First-principles data

compound & symmetry & system & functional & remark & result \\
\hline
hexagonal La$_{2}$Pd$_{3}$Zn$_{6}$ & P$\bar{6}$2m & (10$\bar{1}$0) face, slab thickness = 13.2 Å & HISS & doubtful: it includes the strain energy of another functional's geometry & surface energy σ 1.08 J/m2 \\
monoclinic Ca$_{2}$N$_{3}$Nb & C2/c & (001) face, slab thickness = 5.3 Å & HSE06 & - & electron affinity (EA) 1.27 eV \\
monoclinic ordered PbS$_{0.625}$Se$_{0.375}$ & Pm & neutral point defect v$_{\mathrm{Pb}}$ (site 1 of 8), 32 atoms per supercell & LDA & - & calculated maximum gap around the Fermi energy 0.331 eV; calculated energy separation between the highest filled and lowest empty states 0.000 eV \\
orthorhombic ordered InP$_{0.5}$Sb$_{0.5}$ & Ima2 & - & PBEsol & - & calculated E$_{g}$ 0.00 eV \\
cubic Ta$_{3}$V & Fm$\bar{3}$m & (110) face, slab thickness = 9.1 Å & r2SCAN+rVV10 & - & WF 4.96 eV \\
monoclinic In$_{2}$Ni$_{2}$Sr & C2/m & - & MACE-MPA-0 (machine-learned potential) & - & bulk modulus B 44 GPa \\
cubic Fr$_{2}$I$_{6}$InY & Fm$\bar{3}$m & point defect Cl$_{\mathrm{I}}$, site fraction 1/24 & HSE06 & - & calculated maximum gap around the Fermi energy 3.230 eV; calculated energy separation between the highest filled and lowest empty states 3.230 eV \\
Zr4O4Te3S & Cm & - & r2SCAN+D3(BJ) & - & electronic DOS in a window of about ±0.4 eV centered on the Fermi energy 0.194 states/eV per atom; energy of mixing ΔE$_{mix}$ (reference states: ZrOTe and ZrOS, both in space group P63mc) 25.52 meV/atom \\
hexagonal GeRuTa & P$\bar{6}$m2 & - & HSE06 & - & electronic DOS in a window of about ±0.2 eV centered on the Fermi energy 0.334 states/eV per atom; average Fermi velocity 8.442 10⁵ m/s \\
tetragonal CuO & P4$_{2}$/mmc & point defect P$_{\mathrm{O}}$, with 12.5% phosphorus & MS-B86bl & - & electronic DOS in a window of about ±0.4 eV centered on the Fermi energy 0.462 states/eV per atom \\
orthorhombic Si$_{3}$Ta$_{5}$ & Fmmm & point defect In$_{\mathrm{Ta}}$ (11-fold site), site fraction 1/20 & HSE06 & - & electronic DOS in a window of about ±0.4 eV centered on the Fermi energy 0.278 states/eV per atom \\
monoclinic Ag$_{4}$Zr & C2/m & - & LDA & - & mean atomic volume 16.9 Å^3/atom \\
AgIn2SbTe2 & Cmc21 & (100) surface, 13.7 Å film & r2SCAN & - & ionization potential 4.58 eV \\
tetragonal AgCuGa$_{4}$ & P4/mmm & - & HSE06 & - & electronic DOS in a window of about ±0.4 eV centered on the Fermi energy 0.253 states/eV per atom \\
WC-type MoN & - & - & PBEsol & - & electronic DOS in a window of about ±0.4 eV centered on the Fermi energy 0.542 states/eV per atom \\
orthorhombic Ir$_{4}$ScTi$_{2}$V$_{2}$Y & C222 & - & MACE-MPA-0 (machine-learned potential) & doubtful: it relaxed to a cell whose proportions differ from the given one's by over 8% & bulk modulus B 141 GPa \\
monoclinic AsGa$_{7}$P$_{4}$Sb$_{2}$ & Cm & neutral point defect Li$_{\mathrm{i}}$, 28-site supercell, all Δμ = 0 relative to the elemental phases & r2SCAN & - & defect formation energy 0.55 eV \\
cubic Au$_{3}$Lu$_{3}$Sb$_{4}$ & I$\bar{4}$3d & - & r2SCAN-L & - & calculated maximum gap around the Fermi energy 0.760 eV; calculated energy separation between the highest filled and lowest empty states 0.760 eV \\
Cs2GeSeTe & P21/m & (010) surface, 6.6 Å film & r2SCAN & - & ionization potential 3.66 eV \\
LaPdBi2 & P4/nmm & (100) surface, 9.3 Å film & BLYP & - & WF 3.12 eV \\
monoclinic Cu$_{4}$LaPd$_{8}$ & C2/m & - & r2SCAN & - & electronic DOS in a window of about ±0.4 eV centered on the Fermi energy 0.670 states/eV per atom \\
Sc4HfRu & P4/mmm & - & r2SCAN & - & electronic DOS in a window of about ±0.4 eV centered on the Fermi energy 0.955 states/eV per atom \\
Ga$_{3}$Pt$_{2}$Sc$_{3}$ & - & slab model of the (10$\bar{1}$0) surface, ~12 Å thick, indexed on the ordered crystal's axes, outermost Pt replaced by Pd & HSE06 & - & calculated E$_{g}$ 0.00 eV \\
C$_{2}$Ce & - & slab model of the (110) surface, thickness ≈ 10 Å & r2SCAN & - & WF 2.44 eV \\
GeGa2O4 & Ama2 & H substituting for O (site 1 of 3), 1 in 24 & r2SCAN0 & - & calculated maximum gap around the Fermi energy 2.349 eV; calculated energy separation between the highest filled and lowest empty states 2.340 eV; net spin magnetic moment per cell 1 μ_B; maximum spin magnetic moment on a single atom 0.082 μ_B \\
CoAl & P213 & (001) surface, 4.5 Å film & r2SCAN & doubtful: it includes the strain energy of another functional's geometry & surface energy σ 2.15 J/m2 \\
tetragonal AsGe$_{2}$Ni$_{9}$ & P4/mmm & point defect In$_{\mathrm{Ge}}$, site fraction 1/8 & r2SCAN+SOC & - & ΔE$_{sub}$ 0.76 eV \\
triclinic As$_{2}$S$_{4}$Sr & P1 & neutral point defect Cu$_{\mathrm{i}}$, 35-site supercell, all Δμ = 0 relative to the elemental phases & AM05 & doubtful: it includes the strain energy of another functional's geometry & defect formation energy 0.35 eV \\
triclinic AgCl$_{6}$Sn$_{2}$Tl & P1 & neutral point defect v$_{\mathrm{Sn}}$ (6-fold site), 30 atoms per supercell & TASK & - & calculated maximum gap around the Fermi energy 1.941 eV; calculated energy separation between the highest filled and lowest empty states 1.941 eV \\
rhombohedral Cd$_{4}$HgTe$_{6}$Zn & R3 & neutral point defect Te$_{\mathrm{i}}$, 24-site supercell, all Δμ = 0 relative to the elemental phases & PET-OMAD-S (machine-learned potential) & - & defect formation energy 1.54 eV \\
monoclinic Co$_{5}$PtRh$_{2}$Ru$_{2}$ & C2/m & - & r2SCAN & - & calculated E$_{g}$ 0.00 eV \\
tetragonal O$_{6}$Sn$_{2}$Ti & P4$_{2}$/mnm & - & HSE06 & - & calculated maximum gap around the Fermi energy 3.575 eV; calculated energy separation between the highest filled and lowest empty states 3.575 eV \\